## NbAu5 in Cmmm, -2.4% uniaxial strain along [001]
r2SCAN results
maximum distance from Au to its first-shell neighbors: 3.061 Å
⟨ε⊥⟩: 1.119 %

## TaAu5 in C2/m, at 9 GPa
r2SCAN results
maximum distance from Au to its first-shell neighbors: 3.056 Å
ΔV/V: -4.912 %

## AgAuCl4 in C2/c, +1% biaxial strain in the (001) plane
r²SCAN+D3(BJ) results
maximum distance from Au to its first-shell neighbors: 2.310 Å
strain along the (001) plane normal: -1.216 %

## BaPtAu4 in Cmmm, at 1 GPa
r2SCAN results
maximum distance from Au to its first-shell neighbors: 3.400 Å
ΔV/V: -0.975 %

## Rb2AuCl in Cmcm, -1.2% uniaxial strain along [010]
HSE06 results
maximum distance from Au to its first-shell neighbors: 3.011 Å
⟨ε⊥⟩: 0.281 %

## PdNiAuIn in Pmmm, -1% biaxial strain in the (001) plane
r2SCAN results
maximum distance from Au to its first-shell neighbors: 2.870 Å
strain along the (001) plane normal: 1.126 %